We ran r²SCAN+D3(BJ)-ATM on orthorhombic ReMo3S8 (Imm2) and found that its density of states within about 0.4 eV of the Fermi energy is 0.254 states/eV per atom.
We ran r2SCAN on TiMnCo4Pb2 (P4/nmm) (on the lattice of TiMnCo4Sn2) and found that its density of states within about 0.4 eV of the Fermi energy is 0.363 states/eV per atom, its spin polarisation near the Fermi level is 35.25 % and its largest local spin magnetic moment μ_spin is 3.524 μB.